Computed values

Mo(110)-(2×1)-O with O in threefold hollows at half-monolayer coverage, band of the rock of NH2 bonded to two Mo (mixed with the twist of NH2 bonded to two Mo; the higher in wavenumber of 2 such; one mode per cell) at the reacting site after the step NH3 → NH2* + H* (NH3 dissociates at a bond to H), 1.1 nm² cell by r2SCAN+rVV10 (remark: the product may have lower forms) -> share of the assigned vibration in the band 49 %
Si(100)-(2×1), with one H on each dimer atom, band of the rock of CH2 bonded to two C (mixed with the rock of CH3 bonded to C; one mode per cell) at the reacting site after the step Si-H* + Ru(EtCp)(dmpd) → Si-Ru(EtCp)* + Hdmpd (dmpd = 2,4-dimethylpentadienyl), 1.2 nm² cell by r2SCAN+rVV10 (remark: the product may have lower forms) -> share of the assigned vibration in the band 47 %
α-cristobalite SiO2(101) with 4.9 single silanols per nm², band of the bend of OH bonded to Hf (the lower in wavenumber of 2 such; one mode per cell) at the reacting site after the step O-Hf(NEtMe)(OH)2* + H2O → O-Hf(OH)3* + HNEtMe (earlier: Hf(NEtMe)4 binds at O-H and loses NEtMe as HNEtMe, then H2O replaces the grafted group's NEtMe with OH, releasing HNEtMe (twice)), 1.6 nm² cell by r2SCAN+rVV10 (remark: the product may have lower forms; less sure, as it couples to atoms that were held) -> share of the assigned vibration in the band 74 %
Ru(0001) surface with a (2×2) overlayer of O in hcp hollows at 0.25 ML coverage, band of the rock of CH3 bonded to N (mixed with the antisymmetric N-C stretch of CH3 bonded to N; the 3rd highest in wavenumber of 3 such; 2 modes per cell) at the reacting site after the step SiMe3(NMe2) → SiMe3* + NMe2*, 1.0 nm² cell by r2SCAN+rVV10 (remark: the product may have lower forms) -> share of the assigned vibration in the band 61 %